Relaxed structures from a DFT study of interstitial O near the interface of SiO2 on Si0.5Ge0.5(001) strained to Si

They can include metastable forms and reference structures, such as a clean host or a free molecule. Learned potentials proposed many of the starting structures, and made any amorphous part.

A periodic cell (Ge44H6O70Si89), relaxed in r2SCAN:
209
Lattice="10.8886 0 0 0 10.8886 0 0.5626 0.159 30.5215" pbc="T T T"
O 2.914 8.113 0.149
O 8.377 2.677 0.272
Si 1.09 1.549 0.382
Si 4.341 4.132 0.614
Si 1.708 7.072 0.585
Si 9.136 9.084 0.737
Si 4.036 9.218 0.663
Si 7.287 1.54 0.768
Si 7.527 7.313 0.778
O 2.505 0.965 0.899
Si 9.408 3.82 0.878
Si 2.802 5.394 1.888
Ge 0.154 8.236 1.948
Ge 5.689 2.776 2.027
Si 8.3 5.497 2.049
Ge 5.678 8.155 1.995
Si 3.02 10.803 2.06
Si 8.281 10.804 2.111
Ge 0.082 2.664 2.178
Ge 4.212 6.738 3.339
Ge 4.308 1.347 3.446
Si 1.556 4.06 3.4
Ge 9.747 6.789 3.438
Si 1.505 9.579 3.404
Ge 9.628 1.246 3.546
Si 6.992 4.136 3.472
Si 6.914 9.531 3.509
Si 2.891 8.192 4.735
Si 2.914 2.738 4.799
Si 8.329 2.753 4.846
Si 8.343 8.179 4.814
Ge 0.203 5.383 4.857
Ge 5.558 5.411 4.86
Ge 0.159 10.807 4.928
Ge 5.608 10.872 4.941
Ge 1.563 1.371 6.234
Ge 1.593 6.819 6.214
Ge 6.991 6.811 6.228
Si 4.174 9.499 6.235
Ge 7.017 1.393 6.291
Si 4.2 4.065 6.26
Si 9.676 4.059 6.251
Si 9.637 9.482 6.287
Si 8.316 5.397 7.624
Ge 5.593 8.197 7.644
Si 2.855 10.845 7.637
Ge 0.171 2.737 7.667
Ge 5.603 2.762 7.675
Si 2.885 5.421 7.653
Ge 0.172 8.162 7.651
Si 8.329 10.859 7.676
Ge 4.194 1.349 9.027
Ge 9.664 6.76 9.035
Ge 9.665 1.346 9.089
Si 1.556 4.08 9.058
Si 7.002 4.09 9.071
Ge 4.223 6.798 9.075
Si 1.53 9.521 9.06
Si 6.963 9.541 9.061
Si 8.313 8.163 10.4
Si 2.898 2.742 10.45
Si 8.322 2.75 10.483
Ge 5.621 5.412 10.486
Ge 11.044 5.378 10.462
Si 2.872 8.203 10.463
Ge 11.05 10.838 10.495
Ge 5.566 10.884 10.458
Si 9.607 9.477 11.822
Ge 1.579 1.358 11.869
Ge 6.925 1.4 11.882
Si 4.232 4.067 11.874
Si 9.675 4.065 11.896
Ge 1.551 6.776 11.852
Ge 7.021 6.814 11.88
Si 4.183 9.568 11.868
Ge 10.967 8.112 13.214
Ge 5.598 8.243 13.211
Si 8.229 10.801 13.179
Ge 11.08 2.725 13.275
Si 2.92 5.409 13.26
Si 8.353 5.414 13.298
Si 2.879 10.887 13.335
Ge 5.572 2.791 13.38
Ge 9.609 1.246 14.509
Ge 4.276 6.848 14.63
Si 1.464 9.441 14.558
Si 1.601 4.077 14.662
Si 6.925 9.539 14.681
Ge 4.185 1.395 14.833
Si 7.028 4.147 14.751
Ge 9.653 6.779 14.77
Si 10.943 10.72 15.865
Si 8.381 2.656 15.974
Si 2.803 8.162 15.968
Ge 11.137 5.385 16.102
Ge 5.825 5.711 16.126
Si 8.278 8.237 16.089
Si 3.033 2.996 16.224
Ge 5.626 10.885 16.187
O 1.093 0.893 16.559
Si 10.088 3.606 17.252
Si 7.324 1.163 17.433
Si 4.241 4.603 17.363
Si 1.835 6.579 17.408
Si 3.977 9.598 17.353
Si 9.451 9.754 17.378
Si 0.815 1.999 17.712
O 2.309 2.65 17.715
Ge 6.955 7.183 17.78
O 3.077 5.635 17.919
O 8.422 10.927 17.925
H 3.064 10.548 18.048
O 5.028 3.97 18.64
H 9.664 3.996 18.609
O 6.821 2.006 18.739
O 1.12 7.204 18.732
O 10.009 8.961 18.705
Si 5.339 8.552 18.879
O 11.229 1.184 19.028
Si 6.337 3.406 19.393
O 7.563 4.477 19.424
O 9.604 6.418 19.492
Si 10.649 7.671 19.462
Si 8.02 6.031 19.665
O 5.927 9.859 19.708
O 4.764 7.529 20.036
Si 10.927 1.245 20.612
O 5.862 3.121 20.895
O 9.334 1.19 20.962
O 11.054 8.151 20.954
O 0.667 2.628 21.131
Si 5.627 10.429 21.2
O 4.636 0.812 21.257
O 7.733 6.327 21.251
O 0.705 10.797 21.258
O 3.253 3.004 21.474
Si 4.557 7.692 21.64
Si 4.703 2.364 21.722
O 7.031 10.912 21.808
O 1.58 4.997 21.871
Si 10.933 9.46 21.898
Si 1.776 3.377 22.028
O 3.028 7.299 21.984
O 4.92 9.226 22.035
Si 8.584 0.275 22.085
O 9.349 9.736 22.134
O 5.511 6.706 22.483
Si 7 6.124 22.689
Si 2.314 6.1 22.801
O 6.949 4.569 23.158
O 5.168 2.539 23.265
O 0.775 9.193 23.305
O 8.701 1.008 23.511
O 1.514 2.851 23.531
O 3.458 5.272 23.595
O 1.322 6.709 23.914
O 7.704 6.977 23.873
Si 6.157 3.51 24.108
H 1.938 3.282 24.28
Si 0.659 8.074 24.462
O 10.014 7.76 24.77
Si 8.061 1.225 24.969
O 7.156 2.566 24.952
Si 3.879 5.147 25.14
O 5.282 4.359 25.175
Si 8.577 7.228 25.212
O 7.184 10.801 25.394
O 2.67 4.274 25.792
O 4.028 6.6 25.817
O 1.366 8.604 25.797
O 9.307 1.475 25.964
O 8.717 5.821 26.018
O 7.949 8.373 26.179
O 5.433 8.838 26.23
Si 6.879 9.569 26.414
H 2.815 10.599 26.375
O 0.756 2.668 26.654
Si 4.542 7.665 26.927
Si 2.14 9.432 26.951
Si 10.137 2.238 27.109
Si 2.028 3.562 27.093
O 9.366 3.622 27.482
Si 8.989 5.205 27.491
O 3.252 8.404 27.577
O 3.175 2.617 27.721
O 5.365 4.121 27.927
O 6.935 10.21 27.906
O 5.406 6.815 28.016
O 1.628 4.721 28.137
O 1.08 9.949 28.066
O 10.227 6.046 28.154
O 10.276 1.15 28.307
O 5.357 1.438 28.348
O 7.636 5.388 28.352
Si 4.562 2.832 28.516
Si 6.046 5.44 28.603
Si 6.189 0.22 29.027
Si 10.956 10.755 29.037
Si 0.593 5.545 29.062
O 9.884 9.71 29.669
H 1.825 2.628 29.779
O 1.447 6.728 29.766
H 7.747 7.242 29.88
O 5.198 10.138 29.862
O 7.297 0.915 29.97
O 4.262 3.218 30.064
O 10.853 4.558 30.162
O 5.763 5.36 30.207
O 0.83 0.416 30.353

A periodic cell (Ge44H6O70Si89, charge -2), relaxed in r2SCAN:
209
Lattice="10.8886 0 0 0 10.8886 0 0.5626 0.159 30.5215" pbc="T T T"
O 2.847 8.169 0.185
O 8.356 2.717 0.331
O 0.012 10.864 0.42
Si 1.667 7.111 0.638
Si 4.337 4.155 0.68
Si 3.93 9.315 0.688
Si 9.694 9.732 0.668
Si 1.164 1.051 0.789
Si 7.682 7.505 0.786
Si 7.247 1.618 0.861
Si 9.422 3.836 0.906
Si 2.791 5.437 1.917
Ge 5.674 8.196 1.899
Si 8.236 5.543 2
Ge 0.125 8.243 2.013
Ge 5.667 2.84 2.119
Si 2.789 10.841 2.078
Si 8.283 10.878 2.141
Ge 0.144 2.684 2.174
Ge 4.218 6.814 3.321
Ge 4.196 1.383 3.396
Si 1.541 4.11 3.431
Ge 9.677 6.792 3.425
Si 7.008 4.191 3.51
Si 1.494 9.517 3.505
Si 6.889 9.546 3.453
Ge 9.626 1.329 3.57
Si 2.884 2.775 4.819
Si 2.898 8.178 4.802
Si 8.305 8.209 4.795
Si 8.321 2.799 4.883
Ge 0.163 5.428 4.863
Ge 5.542 5.462 4.854
Ge 0.129 10.829 4.936
Ge 5.555 10.895 4.867
Ge 1.54 1.387 6.24
Ge 1.573 6.816 6.243
Ge 6.975 6.845 6.234
Si 4.179 9.528 6.244
Ge 6.972 1.397 6.254
Si 4.195 4.098 6.256
Si 9.667 4.097 6.277
Si 9.604 9.499 6.279
Si 8.298 5.43 7.634
Ge 0.147 8.182 7.645
Si 2.845 10.865 7.636
Ge 0.157 2.755 7.675
Ge 5.592 2.779 7.66
Si 2.866 5.42 7.667
Ge 5.588 8.226 7.657
Si 8.286 10.868 7.659
Ge 4.186 1.368 9.022
Ge 9.651 6.782 9.041
Si 1.513 9.534 9.048
Ge 9.635 1.354 9.07
Si 1.546 4.079 9.072
Si 6.987 4.101 9.062
Ge 4.209 6.812 9.068
Si 6.955 9.554 9.075
Si 8.303 8.174 10.41
Si 2.89 2.744 10.457
Si 8.306 2.758 10.473
Ge 5.605 5.416 10.476
Ge 11.029 5.387 10.458
Si 2.855 8.212 10.45
Ge 11.025 10.844 10.478
Ge 5.551 10.898 10.457
Ge 1.543 6.78 11.841
Si 9.601 9.484 11.825
Ge 1.564 1.351 11.857
Ge 6.92 1.405 11.877
Si 4.227 4.069 11.873
Si 9.663 4.065 11.882
Ge 7.01 6.808 11.871
Si 4.169 9.571 11.854
Si 2.91 5.411 13.249
Ge 10.963 8.111 13.207
Ge 5.583 8.238 13.191
Si 8.224 10.807 13.178
Ge 11.068 2.723 13.259
Si 8.342 5.405 13.288
Si 2.865 10.88 13.322
Ge 5.566 2.787 13.377
Ge 9.611 1.247 14.509
Si 1.592 4.07 14.641
Ge 4.268 6.844 14.617
Si 1.461 9.434 14.552
Si 7.024 4.137 14.745
Si 6.912 9.529 14.657
Ge 4.177 1.379 14.819
Ge 9.65 6.766 14.751
Si 10.943 10.71 15.857
Si 8.372 2.646 15.975
Si 2.8 8.153 15.962
Ge 11.13 5.369 16.087
Ge 5.818 5.704 16.106
Si 8.266 8.221 16.054
Si 3.03 2.989 16.192
Ge 5.61 10.855 16.174
O 1.102 0.851 16.585
Si 10.095 3.583 17.241
Si 4.239 4.586 17.335
Si 9.441 9.728 17.342
Si 7.312 1.128 17.406
Si 1.835 6.559 17.384
Si 3.981 9.561 17.368
Si 0.828 1.988 17.709
O 2.316 2.648 17.687
Ge 6.959 7.161 17.745
O 3.078 5.618 17.897
O 8.419 10.902 17.898
H 3.074 10.513 18.069
O 5.014 3.928 18.605
H 9.711 3.966 18.61
O 6.786 1.947 18.712
O 1.124 7.181 18.708
O 10.004 8.922 18.655
Si 5.367 8.518 18.886
O 0.374 1.223 19.053
O 7.565 4.418 19.305
Si 6.328 3.361 19.351
O 9.604 6.371 19.416
Si 10.637 7.634 19.42
Si 8.022 5.967 19.588
O 5.951 9.843 19.68
O 4.852 7.489 20.06
Si 10.934 1.248 20.636
O 9.335 1.219 20.939
O 5.88 3.092 20.86
O 11.024 8.114 20.908
O 4.614 0.793 21.189
O 0.681 2.604 21.211
O 7.721 6.214 21.16
Si 5.636 10.435 21.165
O 0.67 10.761 21.233
O 3.272 2.975 21.381
Si 4.71 2.337 21.683
Si 4.645 7.678 21.671
O 7.012 11.001 21.745
O 1.696 4.979 21.842
Si 10.858 9.425 21.847
Si 8.571 0.285 22.045
Si 1.843 3.366 22.034
O 3.111 7.29 21.986
O 4.967 9.231 22.017
O 9.267 9.711 21.978
O 5.631 6.742 22.528
Si 7.083 6.034 22.653
Si 2.374 6.097 22.802
O 6.92 4.482 23.087
O 5.121 2.519 23.23
O 0.629 9.163 23.273
O 8.736 0.944 23.484
O 1.673 2.871 23.556
O 3.507 5.352 23.674
O 8.002 6.768 23.739
O 1.249 6.679 23.774
Si 6.145 3.454 24.09
H 2.081 3.341 24.292
Si 0.665 8.034 24.431
O 7.132 2.474 24.88
Si 8.125 1.187 24.97
O 10.096 7.695 24.961
O 5.325 4.335 25.168
Si 3.99 5.246 25.219
Si 8.646 7.053 25.212
O 7.353 10.768 25.494
O 1.63 8.561 25.576
O 9.41 1.672 25.809
O 4.285 6.691 25.849
O 2.759 4.401 25.883
O 8.809 5.624 25.992
O 7.747 8.04 26.059
O 5.658 9.003 26.542
H 2.67 10.668 26.519
O 0.762 2.817 26.665
Si 7.373 9.568 26.666
Si 2.099 9.372 26.905
Si 4.702 7.817 27.006
Si 10.174 2.254 27.092
Si 2.036 3.679 27.144
O 9.092 9.77 27.073
Si 8.973 5.138 27.532
O 3.274 8.434 27.546
O 9.36 3.562 27.634
O 3.101 2.691 27.833
O 0.791 9.635 27.829
O 5.258 4.202 27.997
O 10.316 1.028 28.139
O 6.975 10.306 28.116
Si 10.18 10.255 28.128
O 1.635 4.848 28.171
O 10.165 6.036 28.215
O 5.376 6.88 28.178
O 7.587 5.374 28.32
O 5.32 1.519 28.357
Si 4.509 2.884 28.59
Si 6.017 5.488 28.666
Si 6.115 0.306 29.094
Si 0.557 5.59 29.11
O 9.784 9.737 29.627
O 1.363 6.787 29.843
H 7.798 7.27 29.939
O 5.038 10.285 29.908
H 2.226 1.761 30.039
O 7.126 1.047 30.118
O 4.248 3.198 30.173
O 10.893 4.535 30.19
O 5.788 5.34 30.275

A periodic cell (Ge44H6O70Si89, charge +1, net moment 1 μB), relaxed in r2SCAN:
209
Lattice="10.8886 0 0 0 10.8886 0 0.5626 0.159 30.5215" pbc="T T T"
O 2.911 8.114 0.149
O 8.373 2.678 0.273
Si 1.087 1.544 0.369
Si 4.341 4.131 0.596
Si 1.706 7.07 0.57
Si 4.036 9.218 0.649
Si 9.133 9.083 0.721
Si 7.286 1.537 0.755
Si 7.524 7.309 0.764
O 2.5 0.964 0.897
Si 9.408 3.821 0.867
Si 2.804 5.393 1.886
Ge 0.149 8.235 1.942
Ge 5.685 2.773 2.021
Si 8.299 5.498 2.041
Ge 5.678 8.152 1.983
Si 3.02 10.802 2.051
Si 8.285 10.802 2.11
Ge 0.083 2.663 2.167
Ge 4.214 6.739 3.327
Ge 4.308 1.346 3.438
Si 1.553 4.058 3.388
Ge 9.746 6.789 3.428
Si 1.505 9.575 3.391
Ge 9.631 1.249 3.534
Si 6.99 4.134 3.457
Si 6.912 9.529 3.496
Si 2.89 8.191 4.736
Si 2.911 2.737 4.798
Si 8.328 2.752 4.846
Si 8.341 8.177 4.814
Ge 0.204 5.383 4.853
Ge 5.561 5.413 4.856
Ge 0.161 10.804 4.923
Ge 5.608 10.872 4.935
Ge 1.562 1.367 6.226
Si 4.202 4.066 6.248
Si 9.677 4.06 6.243
Ge 1.592 6.814 6.208
Ge 6.991 6.808 6.224
Si 4.177 9.499 6.228
Ge 7.016 1.388 6.283
Si 9.638 9.482 6.278
Si 8.32 5.396 7.63
Ge 5.591 8.195 7.647
Si 2.859 10.844 7.642
Ge 0.17 2.735 7.669
Ge 5.602 2.761 7.676
Si 2.887 5.42 7.658
Ge 0.174 8.161 7.654
Si 8.33 10.858 7.681
Ge 4.195 1.351 9.025
Ge 9.665 6.761 9.034
Ge 9.665 1.347 9.088
Si 1.557 4.077 9.054
Si 7.002 4.088 9.068
Ge 4.223 6.799 9.074
Si 1.531 9.519 9.056
Si 6.963 9.539 9.058
Si 8.313 8.162 10.41
Si 2.899 2.741 10.461
Si 8.321 2.75 10.494
Ge 5.624 5.412 10.494
Ge 11.048 5.379 10.469
Si 2.872 8.201 10.474
Ge 11.052 10.837 10.502
Ge 5.568 10.885 10.465
Si 9.609 9.477 11.825
Ge 1.58 1.355 11.872
Ge 6.924 1.401 11.886
Si 4.235 4.068 11.877
Si 9.677 4.066 11.897
Ge 1.553 6.774 11.858
Ge 7.022 6.812 11.886
Si 4.184 9.569 11.87
Ge 10.968 8.111 13.226
Ge 5.598 8.242 13.223
Si 8.23 10.801 13.188
Ge 11.081 2.723 13.287
Si 2.924 5.408 13.274
Si 8.357 5.414 13.31
Si 2.883 10.887 13.347
Ge 5.573 2.792 13.393
Ge 9.607 1.247 14.515
Ge 4.276 6.848 14.641
Si 1.467 9.441 14.563
Si 1.602 4.074 14.67
Si 6.928 9.54 14.688
Ge 4.186 1.396 14.841
Si 7.03 4.149 14.76
Ge 9.655 6.779 14.781
Si 10.945 10.722 15.872
Si 8.385 2.657 15.987
Si 2.804 8.163 15.979
Ge 11.141 5.384 16.115
Ge 5.83 5.716 16.138
Si 8.28 8.239 16.101
Si 3.036 2.996 16.239
Ge 5.629 10.885 16.197
O 1.093 0.907 16.548
Si 10.091 3.608 17.266
Si 7.326 1.164 17.445
Si 4.246 4.604 17.376
Si 1.838 6.581 17.422
Si 3.978 9.601 17.36
Si 9.457 9.755 17.392
Si 0.817 1.996 17.721
O 2.312 2.647 17.722
Ge 6.96 7.184 17.791
O 3.082 5.637 17.924
O 8.425 10.927 17.928
H 3.062 10.556 18.045
O 5.035 3.97 18.646
H 9.667 4 18.621
O 6.823 2.006 18.745
O 1.123 7.205 18.741
O 10.015 8.959 18.711
Si 5.34 8.555 18.889
O 11.226 1.168 19.023
Si 6.343 3.406 19.405
O 7.568 4.477 19.422
O 9.607 6.419 19.495
Si 10.652 7.671 19.477
Si 8.026 6.028 19.676
O 5.924 9.867 19.706
O 4.764 7.529 20.037
Si 10.93 1.242 20.613
O 5.869 3.122 20.904
O 9.338 1.19 20.96
O 11.055 8.152 20.965
O 0.675 2.63 21.11
Si 5.627 10.434 21.204
O 4.637 0.816 21.259
O 7.732 6.327 21.254
O 0.711 10.797 21.26
O 3.258 3.012 21.465
Si 4.554 7.694 21.643
Si 4.702 2.367 21.727
O 7.035 10.912 21.804
O 1.578 5 21.863
Si 10.937 9.464 21.908
Si 1.777 3.38 22.017
O 3.024 7.302 21.981
O 4.92 9.228 22.033
Si 8.586 0.279 22.086
O 9.353 9.742 22.14
O 5.509 6.707 22.483
Si 6.997 6.124 22.693
Si 2.311 6.101 22.796
O 6.946 4.569 23.16
O 5.163 2.541 23.27
O 0.781 9.197 23.313
O 8.697 1.019 23.508
O 1.513 2.847 23.517
O 3.456 5.274 23.59
O 1.32 6.708 23.91
O 7.701 6.98 23.873
Si 6.154 3.512 24.112
H 1.934 3.278 24.268
Si 0.659 8.072 24.464
O 10.013 7.761 24.767
Si 8.056 1.227 24.967
O 7.151 2.567 24.96
Si 3.875 5.149 25.134
O 5.279 4.365 25.177
Si 8.577 7.229 25.209
O 7.18 10.8 25.387
O 2.668 4.272 25.785
O 4.018 6.6 25.818
O 1.364 8.594 25.804
O 9.3 1.469 25.966
O 8.716 5.82 26.014
O 7.95 8.372 26.18
O 5.432 8.837 26.222
Si 6.878 9.566 26.404
H 2.81 10.6 26.365
O 0.752 2.663 26.648
Si 4.539 7.667 26.921
Si 2.141 9.432 26.945
Si 10.133 2.237 27.102
Si 2.025 3.557 27.081
O 9.366 3.621 27.484
Si 8.986 5.203 27.484
O 3.255 8.411 27.58
O 3.17 2.613 27.716
O 5.361 4.122 27.924
O 6.934 10.207 27.899
O 5.403 6.817 28.014
O 1.627 4.714 28.131
O 1.084 9.952 28.067
O 10.222 6.045 28.155
O 10.273 1.155 28.309
O 5.359 1.441 28.346
O 7.635 5.387 28.351
Si 4.558 2.832 28.505
Si 6.044 5.442 28.591
Si 6.189 0.219 29.013
Si 0.593 5.541 29.049
Si 10.955 10.757 29.026
O 9.882 9.71 29.661
H 1.825 2.627 29.771
O 1.447 6.723 29.759
H 7.747 7.233 29.868
O 5.197 10.14 29.856
O 7.297 0.906 29.966
O 4.257 3.216 30.058
O 10.86 4.559 30.162
O 5.763 5.362 30.201
O 0.82 0.413 30.355

A periodic cell (Ge44H6O70Si89, charge -2), relaxed in r2SCAN:
209
Lattice="10.8886 0 0 0 10.8886 0 0.5626 0.159 30.5215" pbc="T T T"
O 2.921 8.205 0.14
O 8.417 2.705 0.251
Si 4.472 4.185 0.555
Si 1.74 7.13 0.552
Si 3.994 9.373 0.595
Si 1.353 1.252 0.652
Si 7.338 1.558 0.729
Si 7.546 7.382 0.748
Si 9.195 9.135 0.712
Si 9.463 3.838 0.827
Si 2.854 5.423 1.815
Ge 0.181 8.257 1.95
Ge 5.662 8.266 1.925
Si 2.845 0.025 1.981
Ge 5.764 2.829 2.01
Si 8.321 5.526 2.007
Ge 0.143 2.663 2.126
Si 8.33 10.848 2.1
Ge 4.251 1.427 3.329
Si 1.572 4.113 3.349
Ge 4.234 6.795 3.277
Ge 9.743 6.823 3.415
Si 1.521 9.587 3.412
Ge 9.661 1.305 3.534
Si 7.033 4.182 3.469
Si 6.919 9.586 3.466
Si 2.899 8.2 4.722
Ge 5.553 0.036 4.847
Si 2.91 2.795 4.763
Si 8.345 2.788 4.841
Ge 0.199 5.412 4.825
Ge 5.563 5.458 4.82
Si 8.331 8.219 4.784
Ge 0.167 10.837 4.914
Ge 1.567 1.412 6.208
Ge 6.978 1.419 6.234
Si 4.199 4.112 6.228
Si 9.682 4.094 6.244
Ge 1.583 6.841 6.196
Ge 6.987 6.848 6.208
Si 4.171 9.538 6.201
Si 9.626 9.517 6.263
Ge 5.588 2.794 7.645
Si 2.869 5.445 7.637
Si 8.306 5.429 7.609
Ge 0.155 8.188 7.629
Ge 5.582 8.234 7.622
Si 2.846 10.875 7.615
Si 8.292 10.887 7.639
Ge 0.167 2.763 7.656
Ge 4.179 1.381 9.01
Ge 9.646 6.791 9.026
Si 1.509 9.551 9.039
Si 6.944 9.57 9.049
Ge 9.633 1.373 9.061
Si 1.542 4.105 9.052
Si 6.981 4.118 9.053
Ge 4.202 6.832 9.054
Si 2.874 2.761 10.445
Si 2.843 8.227 10.449
Si 8.287 8.187 10.394
Ge 5.54 10.909 10.447
Si 8.292 2.772 10.47
Ge 5.591 5.434 10.472
Ge 11.018 5.399 10.455
Ge 11.012 10.857 10.476
Ge 1.52 6.801 11.847
Si 9.575 9.499 11.821
Ge 1.539 1.378 11.858
Ge 6.896 1.42 11.879
Si 4.202 4.086 11.871
Si 9.64 4.086 11.887
Ge 6.987 6.836 11.873
Si 4.149 9.593 11.858
Ge 10.928 8.128 13.217
Ge 5.558 8.264 13.206
Si 8.191 10.817 13.184
Ge 11.031 2.736 13.274
Si 2.879 5.422 13.258
Si 8.312 5.428 13.296
Si 2.835 10.903 13.329
Ge 5.532 2.802 13.383
Ge 9.562 1.261 14.527
Ge 4.233 6.864 14.622
Si 1.416 9.465 14.563
Si 1.549 4.088 14.661
Si 6.88 9.556 14.689
Ge 4.136 1.404 14.841
Si 6.985 4.158 14.753
Ge 9.605 6.794 14.775
Si 10.888 10.727 15.888
Si 8.321 2.662 15.996
Si 2.754 8.172 15.96
Ge 11.078 5.384 16.109
Ge 5.776 5.721 16.119
Si 8.216 8.24 16.101
Si 2.964 2.999 16.231
Ge 5.57 10.889 16.208
O 1.03 0.895 16.598
Si 10.032 3.604 17.273
Si 4.184 4.611 17.346
Si 1.776 6.593 17.401
Si 3.93 9.58 17.369
Si 9.388 9.754 17.398
Si 7.256 1.177 17.474
O 2.245 2.66 17.722
Si 0.754 1.992 17.768
Ge 6.903 7.168 17.791
O 3.023 5.649 17.894
O 8.362 10.935 17.927
H 3.006 10.534 18.044
O 4.975 3.972 18.604
H 9.577 4.013 18.612
O 1.064 7.224 18.716
O 9.946 8.95 18.709
O 6.748 2.012 18.777
Si 5.27 8.512 18.911
O 11.167 1.186 19.076
Si 6.231 3.404 19.446
O 9.556 6.389 19.428
O 7.467 4.47 19.477
Si 10.586 7.657 19.473
Si 7.977 6.014 19.685
O 5.834 9.815 19.729
O 4.707 7.444 20.019
Si 10.861 1.141 20.68
O 5.659 3.145 20.904
O 9.278 1.005 20.998
O 10.968 8.092 20.967
O 0.599 2.502 21.25
O 7.748 6.377 21.247
O 0.706 10.687 21.233
Si 5.616 10.314 21.28
O 4.718 0.754 21.375
Si 4.495 7.57 21.642
O 3.164 2.765 21.812
O 7.075 10.592 21.841
Si 4.693 2.291 21.895
O 2.994 7.068 21.949
O 4.787 9.122 22.017
Si 10.957 9.382 21.968
O 1.516 4.785 22.077
Si 8.562 0.179 22.253
Si 1.659 3.16 22.292
O 9.425 9.683 22.356
O 5.526 6.651 22.459
Si 7.029 6.116 22.705
Si 2.339 5.912 22.896
O 7.035 4.553 23.095
O 5.349 2.484 23.345
O 0.944 9.059 23.274
O 8.568 1.047 23.546
O 3.546 5.138 23.62
O 1.411 2.653 23.781
O 7.717 6.986 23.877
O 1.425 6.609 24.021
H 0.573 2.402 24.241
Si 6.356 3.487 24.157
Si 0.744 7.995 24.483
O 10.075 7.722 24.675
O 7.395 2.673 25.01
O 5.45 4.38 25.168
Si 4.024 5.116 25.162
Si 8.645 7.221 25.197
Si 8.378 1.335 25.252
O 10.053 1.803 25.289
O 7.391 10.779 25.359
O 4.22 6.642 25.672
O 1.393 8.555 25.833
O 2.877 4.368 25.977
O 8.803 5.813 25.98
O 5.578 8.867 26.118
O 8.072 8.345 26.203
Si 7.033 9.599 26.365
H 2.82 10.575 26.366
O 0.861 2.739 26.762
Si 4.712 7.683 26.803
O 8.539 1.442 26.938
Si 10.102 2.139 26.945
Si 2.233 9.368 26.956
Si 2.113 3.58 27.162
Si 9.122 5.186 27.444
O 9.581 3.676 27.465
O 3.411 8.371 27.493
O 3.262 2.631 27.832
O 5.471 4.154 27.909
O 5.557 6.835 27.919
O 6.965 10.084 27.932
O 10.328 6.105 28.115
O 10.639 1.104 28.211
O 5.508 1.463 28.24
O 1.262 9.768 28.188
O 1.792 4.758 28.257
O 7.773 5.407 28.347
Si 4.707 2.838 28.474
Si 6.181 5.473 28.534
Si 6.29 0.238 28.938
Si 0.668 5.586 29.029
Si 11.142 10.735 29.015
O 9.987 9.757 29.676
O 1.454 6.814 29.768
H 7.808 7.295 29.845
O 5.189 10.276 29.824
O 7.344 0.884 29.986
O 4.54 3.148 30.079
H 2.508 2.311 30.186
O 10.914 4.644 30.179
O 5.845 5.437 30.153
O 1.011 0.304 30.401
